Simulation summary

When an extra Ni atom in amorphous SiO2 of ordinary density, built by bond switching (Fermi level at mid-gap) is calculated with r2SCAN+rVV10 on r2SCAN geometries (remark: not checked against measurements; the glass is a bond-switching model), the thermodynamically stable charge state is 1 e.